{"compound": "underdense amorphous InGaZnO4 of density 4.75 g/cm³", "system": "O atom (neighbours Zn at 1.89 Å (which has 3 O), Zn at 1.89 Å (4 O), In at 2.11 Å (4 O); 4.36 Å from the defect) at an O vacancy holding one H (charge 0; as H on metal; the missing O was bonded to 3 In; nearest metals In at 2.2 Å, In at 2.3 Å, In at 2.4 Å, Zn at 3.2 Å and In at 3.7 Å)", "method": "LAK on r2SCAN geometries", "remark": "not checked against measurements; a learned potential made the glass; it may ionize in a larger cell; this form is never the stable one in HSE06", "one-third of the trace of the ¹⁷O hyperfine tensor [MHz]": -34.6, "principal ¹⁷O hyperfine coupling constant of smallest magnitude [MHz]": -27.7, "intermediate-magnitude principal value of the ¹⁷O hyperfine tensor [MHz]": -28.2, "principal ¹⁷O HFCC (largest in magnitude) [MHz]": -48.0}
{"compound": "amorphous InGaZnO_x (In/Ga/Zn molar ratio 1/1/4)", "system": "O atom (neighbours Ga at 1.83 Å (which has 4 O), Zn at 1.99 Å (4 O), In at 2.08 Å (3 O); 3.24 Å from the defect) at an O vacancy holding one H (charge 0; as H on metal; the missing O was bonded to 1 Ga and 2 Zn; nearest metals Ga at 1.9 Å, Zn at 2.0 Å, Zn at 2.3 Å, In at 2.8 Å and Zn at 3.5 Å)", "method": "LAK on r2SCAN geometries", "remark": "not checked against measurements; a learned potential made the glass; it may ionize in a larger cell; this form is never the stable one in HSE06", "one-third of the trace of the ¹⁷O hyperfine tensor [MHz]": -71.1, "principal ¹⁷O hyperfine coupling constant of smallest magnitude [MHz]": -59.3, "intermediate-magnitude principal value of the ¹⁷O hyperfine tensor [MHz]": -59.7, "principal ¹⁷O HFCC (largest in magnitude) [MHz]": -94.3}
{"compound": "amorphous form of Ga2O3", "system": "O atom (neighbours Ga at 1.83 Å (which has 4 O), Ga at 1.91 Å (5 O), Ga at 2.05 Å (5 O); 2.73 Å from the defect) at an O vacancy holding one H (charge 0; as H on metal; the missing O was bonded to 4 Ga; nearest metals Ga at 1.7 Å, Ga at 2.2 Å, Ga at 2.2 Å, Ga at 2.3 Å and Ga at 3.4 Å)", "method": "HSE06 on r2SCAN geometries", "remark": "not checked against measurements; a learned potential made the glass; this form is never the stable one in HSE06", "one-third of the trace of the ¹⁷O hyperfine tensor [MHz]": -93.0, "principal ¹⁷O hyperfine coupling constant of smallest magnitude [MHz]": -85.0, "intermediate-magnitude principal value of the ¹⁷O hyperfine tensor [MHz]": -85.0, "principal ¹⁷O HFCC (largest in magnitude) [MHz]": -109}
{"compound": "amorphous gallium-zinc oxide (1:5 Ga:Zn)", "system": "O atom (neighbours Zn at 1.86 Å (which has 2 O), Zn at 1.92 Å (4 O), Zn at 1.92 Å (4 O); 3.04 Å from the defect) at an O vacancy holding one H (charge 0; as H on metal; the missing O was bonded to 1 Ga and 3 Zn; nearest metals Zn at 1.6 Å, Ga at 1.9 Å, Zn at 2.3 Å, Zn at 2.3 Å and Ga at 3.2 Å)", "method": "LAK on r2SCAN geometries", "remark": "not checked against measurements; a learned potential made the glass; it may ionize in a larger cell; this form is never the stable one in HSE06", "one-third of the trace of the ¹⁷O hyperfine tensor [MHz]": -57.5, "principal ¹⁷O hyperfine coupling constant of smallest magnitude [MHz]": -49.8, "intermediate-magnitude principal value of the ¹⁷O hyperfine tensor [MHz]": -50.2, "principal ¹⁷O HFCC (largest in magnitude) [MHz]": -72.6}
{"compound": "amorphous gallium-zinc oxide (2:1 Ga:Zn)", "system": "O atom (neighbours Ga at 1.87 Å (which has 3 O), Zn at 1.87 Å (4 O), Zn at 1.96 Å (4 O); 3.17 Å from the defect) at an O vacancy holding one H (charge 0; as H on metal; the missing O was bonded to 3 Ga; nearest metals Ga at 1.7 Å, Ga at 2.0 Å, Ga at 2.0 Å, Zn at 3.5 Å and Ga at 3.5 Å)", "method": "LAK on r2SCAN geometries", "remark": "not checked against measurements; a learned potential made the glass; this form is never the stable one in HSE06", "one-third of the trace of the ¹⁷O hyperfine tensor [MHz]": -72.2, "principal ¹⁷O hyperfine coupling constant of smallest magnitude [MHz]": -59.0, "intermediate-magnitude principal value of the ¹⁷O hyperfine tensor [MHz]": -59.3, "principal ¹⁷O HFCC (largest in magnitude) [MHz]": -98.4}
{"compound": "amorphous gallium-zinc oxide (1:2 Ga:Zn)", "system": "O atom (neighbours Ga at 1.83 Å (which has 3 O), Ga at 1.91 Å (5 O), Zn at 1.98 Å (4 O); 2.83 Å from the defect) at an O vacancy (charge +1; the missing O was bonded to 3 Ga and 1 Zn; nearest metals Ga at 1.7 Å, Ga at 1.9 Å, Ga at 2.3 Å, Zn at 2.4 Å and Ga at 3.1 Å)", "method": "LAK on r2SCAN geometries", "remark": "not checked against measurements; a learned potential made the glass; this form is never the stable one in HSE06", "one-third of the trace of the ¹⁷O hyperfine tensor [MHz]": -48.1, "principal ¹⁷O hyperfine coupling constant of smallest magnitude [MHz]": -38.1, "intermediate-magnitude principal value of the ¹⁷O hyperfine tensor [MHz]": -38.6, "principal ¹⁷O HFCC (largest in magnitude) [MHz]": -67.7}
{"compound": "amorphous In-Ga-Zn oxide (In:Ga:Zn = 4:2:3)", "system": "O atom (neighbours Ga at 1.88 Å (which has 4 O), Ga at 1.91 Å (4 O), In at 2.19 Å (4 O); 2.44 Å from the defect) at an O vacancy holding one H (charge 0; as H on metal; the missing O was bonded to 3 In; nearest metals In at 2.1 Å, In at 2.2 Å, In at 2.3 Å, Ga at 3.0 Å and Zn at 3.4 Å)", "method": "r²SCAN", "remark": "not checked against measurements; a learned potential made the glass; it may ionize in a larger cell; this form is never the stable one in HSE06", "one-third of the trace of the ¹⁷O hyperfine tensor [MHz]": -100, "principal ¹⁷O hyperfine coupling constant of smallest magnitude [MHz]": -90.0, "intermediate-magnitude principal value of the ¹⁷O hyperfine tensor [MHz]": -91.0, "principal ¹⁷O HFCC (largest in magnitude) [MHz]": -118}
{"compound": "amorphous gallium-zinc oxide (5:1 Ga:Zn)", "system": "O atom (neighbours Ga at 1.83 Å (which has 4 O), Ga at 1.97 Å (4 O), Zn at 2.01 Å (4 O); H at 2.08 Å; 2.08 Å from the defect) at interstitial H (charge 0; as unbonded H; nearest metals Zn at 2.4 Å, Ga at 2.6 Å, Ga at 2.7 Å, Ga at 2.7 Å and Ga at 2.8 Å)", "method": "r²SCAN", "remark": "a learned potential made the glass; this form is never the stable one in HSE06", "one-third of the trace of the ¹⁷O hyperfine tensor [MHz]": -69.0, "principal ¹⁷O hyperfine coupling constant of smallest magnitude [MHz]": -48.0, "intermediate-magnitude principal value of the ¹⁷O hyperfine tensor [MHz]": -49.0, "principal ¹⁷O HFCC (largest in magnitude) [MHz]": -111}
{"compound": "amorphous InGaZnO_x (In/Ga/Zn molar ratio 2/3/1)", "system": "O atom (neighbours Ga at 1.82 Å (which has 4 O), Ga at 1.88 Å (3 O), Ga at 1.90 Å (5 O); 2.89 Å from the defect) at an O vacancy with one H 2.3 Å away (charge 0; as H on metal; the missing O was bonded to 2 Ga and 1 Zn; the metals nearest to the vacant site are Ga at 1.6 Å, Zn at 2.6 Å, Ga at 2.9 Å, Zn at 3.4 Å and Ga at 3.4 Å)", "method": "HSE06 on r2SCAN geometries", "remark": "not checked against measurements; a learned potential made the glass; this form is never the stable one in HSE06", "one-third of the trace of the ¹⁷O hyperfine tensor [MHz]": -67.0, "principal ¹⁷O hyperfine coupling constant of smallest magnitude [MHz]": -56.0, "intermediate-magnitude principal value of the ¹⁷O hyperfine tensor [MHz]": -56.6, "principal ¹⁷O HFCC (largest in magnitude) [MHz]": -88.3}
{"compound": "amorphous InGaZnO_x (In/Ga/Zn molar ratio 1/3/6)", "system": "O atom (neighbours Zn at 1.90 Å (which has 3 O), Zn at 1.93 Å (3 O), Zn at 1.99 Å (4 O), Zn at 2.08 Å (4 O); H at 2.29 Å; 1.85 Å from the defect) at an O vacancy with one H 4.0 Å away (charge 0; as H on metal; the missing O was bonded to 1 Ga and 3 Zn; the metals nearest to the vacant site are Zn at 1.6 Å, Zn at 1.7 Å, Zn at 1.8 Å, Zn at 3.5 Å and Zn at 3.5 Å)", "method": "LAK on r2SCAN geometries", "remark": "not checked against measurements; a learned potential made the glass; this form is never the stable one in HSE06", "one-third of the trace of the ¹⁷O hyperfine tensor [MHz]": -48.2, "principal ¹⁷O hyperfine coupling constant of smallest magnitude [MHz]": -29.3, "intermediate-magnitude principal value of the ¹⁷O hyperfine tensor [MHz]": -29.7, "principal ¹⁷O HFCC (largest in magnitude) [MHz]": -85.6}